First-principles data

H-terminated Si(111) with one H per top-layer Si atom, etch step (*Si)GeBr3 + HF(g) → *SiH + GeBr3F(g) (HF breaking the last Ge-Si back bond), 1.15 nm² cell by rev-vdW-DF2//r2SCAN+rVV10 (remark: r2SCAN+rVV10 missed its lab check on barriers; a lower path may exist) => energy barrier from the adsorbed state 2.24 eV, energy of the TS referenced to the separated reactants 2.00 eV, activation energy of the reverse reaction, measured from the adsorbed products 1.89 eV
clean Ag(111), ordered monolayer of the phosphonic acid C18H39O3P (R-PO(OH)2 → RPO3H* + ½ H2, R = octadecyl) by r2SCAN+rVV10 on rev-vdW-DF2 geometries (remark: this kind of calculation missed its lab check) => most stable coverage by energy per molecule (among 3.47, 3.97 and 4.63) 3.97 molecules/nm²
wurtzite gallium nitride [P63mc], N self-interstitial paired with substitutional Fe on the Ga site, charge -1, Cs symmetry, local vibrational mode: the 2nd highest of 3 by RPBE at r2SCAN's lattice (remark: may lie within the host's longitudinal optical band) => harmonic frequency ω 752 cm-1
protonolysis channel of the gas-phase ScCl3 + (CH3)2NNH2 reaction leading to Sc(CH3N(CH3)NH)Cl2 + HCl by ωB97X-D3(BJ) => ΔS_rxn at 298 K and 1 bar -22.5 J/(mol K), ZPE correction to ΔH_rxn -14.1 kJ/mol
the reaction SiIOH* → SiOH* + I* on Ru/Si-terminated CsCl-type RuSi(110) by harmonic transition-state theory on r2SCAN+rVV10//rev-vdW-DF2 (remark: the same calculation in rev-vdW-DF2 missed its lab check on barriers) => log10 of the forward rate constant in s⁻¹ at 200 °C 11.7, log10 of the forward rate constant in s⁻¹ at 300 °C 11.8, log10 of the forward rate constant in s⁻¹ at 400 °C 11.9, base-10 logarithm of the per-site reverse rate constant in s⁻¹ at 300 °C and unit coverages 7.4
Cl-loss channel forming GeCl2⁻ in DEA to gaseous GeCl3 by CCSD(T)//ωB97X-D3(BJ) (remark: not checked against measurements) => thermodynamic threshold energy at 0 K 0.45 eV
an isolated pair of neutral Sr and Ba atoms, lowest electronic state found, relative to the separate atoms by scalar-relativistic CCSD(T) (remark: not checked against measurements) => potential energy of interaction with the atoms 0.8 Å apart 631.8 eV, potential energy of interaction with the atoms 0.9 Å apart 411.5 eV, potential energy of interaction with the atoms 1 Å apart 281.0 eV, potential energy of interaction with the atoms 1.1 Å apart 196.7 eV, potential energy of interaction with the atoms 1.2 Å apart 138.8 eV, potential energy of interaction with the atoms 1.3 Å apart 99.63 eV
gaseous SiF2⁻, doublet, anion of: silicon difluoride by ωB97X-D3(BJ) => energy of zero-point vibrations 0.103 eV